DFT results

r²SCAN gives Ac₂MgSiO₆ (space group No. 225) an average volume per atom of 11.7 Å³ per atom.